First-principles data

* M-type YTaO4: r2SCAN RMS atomic displacement (Y, a axis, 298 K) 0.064 Å, rms displacement u_rms of Y along [010] at T = 298 K 0.063 Å, rms thermal displacement of Y atoms parallel to c at 298 K 0.065 Å, RMS atomic displacement (Ta, a axis, 298 K) 0.058 Å, rms displacement u_rms of Ta along [010] at T = 298 K 0.061 Å, rms thermal displacement of Ta atoms parallel to c at 298 K 0.053 Å
* Ti2PbC MAX phase: r2SCAN rms thermal displacement of Ti atoms parallel to c at 298 K 0.060 Å, rms displacement of Ti perpendicular to c at 298 K 0.065 Å, rms thermal displacement of Pb atoms parallel to c at 298 K 0.066 Å, rms displacement of Pb perpendicular to c at 298 K 0.076 Å, rms thermal displacement of C atoms parallel to c at 298 K 0.071 Å, rms displacement of C perpendicular to c at 298 K 0.066 Å
* phase Egg (AlSiO3(OH)): r2SCAN RMS atomic displacement (Si, a axis, 298 K) 0.058 Å, rms displacement u_rms of Si along [010] at T = 298 K 0.058 Å, rms thermal displacement of Si atoms parallel to c at 298 K 0.049 Å, RMS atomic displacement (O, a axis, 298 K) 0.063 Å, rms displacement u_rms of O along [010] at T = 298 K 0.062 Å, rms thermal displacement of O atoms parallel to c at 298 K 0.056 Å
* K4Ru2OCl10 (space group I4/mmm): r²SCAN+rVV10 rms thermal displacement of Cl atoms parallel to c at 298 K 0.148 Å, rms displacement of Cl perpendicular to c at 298 K 0.146 Å
* CrNbSe4S (space group P2_1/m): r²SCAN+rVV10 RMS atomic displacement (Cr, a axis, 298 K) 0.092 Å, rms displacement u_rms of Cr along [010] at T = 298 K 0.087 Å, rms thermal displacement of Cr atoms parallel to c at 298 K 0.081 Å, RMS atomic displacement (Nb, a axis, 298 K) 0.080 Å, rms displacement u_rms of Nb along [010] at T = 298 K 0.070 Å, rms thermal displacement of Nb atoms parallel to c at 298 K 0.080 Å
* BaPd(PO4)2 (space group R-3): r2SCAN rms thermal displacement of Ba atoms parallel to c at 298 K 0.120 Å, rms displacement of Ba perpendicular to c at 298 K 0.087 Å, rms thermal displacement of Pd atoms parallel to c at 298 K 0.070 Å, rms displacement of Pd perpendicular to c at 298 K 0.054 Å, rms thermal displacement of P atoms parallel to c at 298 K 0.074 Å, rms displacement of P perpendicular to c at 298 K 0.063 Å
* CaIrO3 (space group Pnma): r2SCAN RMS atomic displacement (Ca, a axis, 298 K) 0.073 Å, rms displacement u_rms of Ca along [010] at T = 298 K 0.083 Å, rms thermal displacement of Ca atoms parallel to c at 298 K 0.081 Å, RMS atomic displacement (Ir, a axis, 298 K) 0.052 Å, rms displacement u_rms of Ir along [010] at T = 298 K 0.052 Å, rms thermal displacement of Ir atoms parallel to c at 298 K 0.055 Å
* SrYAgTe3 (space group P2_1/m): r²SCAN+rVV10 RMS atomic displacement (Y, a axis, 298 K) 0.104 Å, rms displacement u_rms of Y along [010] at T = 298 K 0.095 Å, rms thermal displacement of Y atoms parallel to c at 298 K 0.109 Å, RMS atomic displacement (Te, a axis, 298 K) 0.113 Å, rms displacement u_rms of Te along [010] at T = 298 K 0.101 Å, rms thermal displacement of Te atoms parallel to c at 298 K 0.106 Å
* LiSr2Be(B2O5)(BO3) (space group P21/c): r2SCAN RMS atomic displacement (Li, a axis, 298 K) 0.141 Å, rms displacement u_rms of Li along [010] at T = 298 K 0.111 Å, rms thermal displacement of Li atoms parallel to c at 298 K 0.111 Å, RMS atomic displacement (Sr, a axis, 298 K) 0.095 Å, rms displacement u_rms of Sr along [010] at T = 298 K 0.086 Å, rms thermal displacement of Sr atoms parallel to c at 298 K 0.094 Å
* SrMnP2O7 (space group P21/c): r²SCAN+U RMS atomic displacement (Sr, a axis, 298 K) 0.081 Å, rms displacement u_rms of Sr along [010] at T = 298 K 0.089 Å, rms thermal displacement of Sr atoms parallel to c at 298 K 0.095 Å, RMS atomic displacement (Mn, a axis, 298 K) 0.092 Å, rms displacement u_rms of Mn along [010] at T = 298 K 0.083 Å, rms thermal displacement of Mn atoms parallel to c at 298 K 0.102 Å
* SrMoO4 (space group P2_1/c): r2SCAN RMS atomic displacement (O, a axis, 298 K) 0.137 Å, rms displacement u_rms of O along [010] at T = 298 K 0.133 Å, rms thermal displacement of O atoms parallel to c at 298 K 0.133 Å
* CdCl2-type NiI2 (space group R-3m): r²SCAN+U+rVV10 rms thermal displacement of Ni atoms parallel to c at 298 K 0.144 Å, rms displacement of Ni perpendicular to c at 298 K 0.106 Å, rms thermal displacement of I atoms parallel to c at 298 K 0.136 Å, rms displacement of I perpendicular to c at 298 K 0.111 Å
* Sr3SF3 (space group R-3): r2SCAN rms thermal displacement of Sr atoms parallel to c at 298 K 0.092 Å, rms displacement of Sr perpendicular to c at 298 K 0.094 Å, rms thermal displacement of S atoms parallel to c at 298 K 0.091 Å, rms displacement of S perpendicular to c at 298 K 0.094 Å, rms thermal displacement of F atoms parallel to c at 298 K 0.105 Å, rms displacement of F perpendicular to c at 298 K 0.115 Å
* Sr5Mn5O13 (space group P4/m): r²SCAN+U rms thermal displacement of Sr atoms parallel to c at 298 K 0.072 Å, rms displacement of Sr perpendicular to c at 298 K 0.078 Å, rms thermal displacement of Mn atoms parallel to c at 298 K 0.054 Å, rms displacement of Mn perpendicular to c at 298 K 0.058 Å, rms thermal displacement of O atoms parallel to c at 298 K 0.077 Å, rms displacement of O perpendicular to c at 298 K 0.087 Å
* Mg2ZnF6 (space group Pnnm): r2SCAN RMS atomic displacement (Mg, a axis, 298 K) 0.093 Å, rms displacement u_rms of Mg along [010] at T = 298 K 0.077 Å, rms thermal displacement of Mg atoms parallel to c at 298 K 0.081 Å, RMS atomic displacement (Zn, a axis, 298 K) 0.112 Å, rms displacement u_rms of Zn along [010] at T = 298 K 0.073 Å, rms thermal displacement of Zn atoms parallel to c at 298 K 0.083 Å
* CuZn2AlTe4 (space group I-42m): r²SCAN+rVV10 rms thermal displacement of Cu atoms parallel to c at 298 K 0.126 Å, rms displacement of Cu perpendicular to c at 298 K 0.127 Å, rms thermal displacement of Zn atoms parallel to c at 298 K 0.120 Å, rms displacement of Zn perpendicular to c at 298 K 0.120 Å, rms thermal displacement of Al atoms parallel to c at 298 K 0.104 Å, rms displacement of Al perpendicular to c at 298 K 0.106 Å
* SrLa2SnO6 (space group R-3): r2SCAN rms thermal displacement of O atoms parallel to c at 298 K 0.112 Å, rms displacement of O perpendicular to c at 298 K 0.095 Å
* LaHf2F11 (space group Ibam): r2SCAN RMS atomic displacement (F, a axis, 298 K) 0.121 Å, rms displacement u_rms of F along [010] at T = 298 K 0.136 Å, rms thermal displacement of F atoms parallel to c at 298 K 0.160 Å
* BaCaPb (space group Pnma): r2SCAN RMS atomic displacement (Pb, a axis, 298 K) 0.117 Å, rms displacement u_rms of Pb along [010] at T = 298 K 0.111 Å, rms thermal displacement of Pb atoms parallel to c at 298 K 0.118 Å
* KSbClF3 (space group Pbca): r2SCAN RMS atomic displacement (K, a axis, 298 K) 0.161 Å, rms displacement u_rms of K along [010] at T = 298 K 0.154 Å, rms thermal displacement of K atoms parallel to c at 298 K 0.168 Å, RMS atomic displacement (Sb, a axis, 298 K) 0.133 Å, rms displacement u_rms of Sb along [010] at T = 298 K 0.139 Å, rms thermal displacement of Sb atoms parallel to c at 298 K 0.135 Å
* Er2Mg2Ru (space group I4/mmm): r2SCAN rms thermal displacement of Er atoms parallel to c at 298 K 0.095 Å, rms displacement of Er perpendicular to c at 298 K 0.085 Å, rms thermal displacement of Mg atoms parallel to c at 298 K 0.117 Å, rms displacement of Mg perpendicular to c at 298 K 0.119 Å, rms thermal displacement of Ru atoms parallel to c at 298 K 0.099 Å, rms displacement of Ru perpendicular to c at 298 K 0.074 Å
* KFeH4P4O14 (space group P-1): r²SCAN+U+rVV10 RMS atomic displacement (O, a axis, 298 K) 0.116 Å, rms displacement u_rms of O along [010] at T = 298 K 0.120 Å, rms thermal displacement of O atoms parallel to c at 298 K 0.114 Å
* Gd3NbO7 (space group C222_1): r2SCAN RMS atomic displacement (Gd, a axis, 298 K) 0.076 Å, rms displacement u_rms of Gd along [010] at T = 298 K 0.072 Å, rms thermal displacement of Gd atoms parallel to c at 298 K 0.067 Å, RMS atomic displacement (Nb, a axis, 298 K) 0.068 Å, rms displacement u_rms of Nb along [010] at T = 298 K 0.058 Å, rms thermal displacement of Nb atoms parallel to c at 298 K 0.065 Å
* orthorhombic Sr2ScGaO5: r2SCAN RMS atomic displacement (Ga, a axis, 298 K) 0.062 Å, rms displacement u_rms of Ga along [010] at T = 298 K 0.070 Å, rms thermal displacement of Ga atoms parallel to c at 298 K 0.073 Å, RMS atomic displacement (O, a axis, 298 K) 0.088 Å, rms displacement u_rms of O along [010] at T = 298 K 0.086 Å, rms thermal displacement of O atoms parallel to c at 298 K 0.099 Å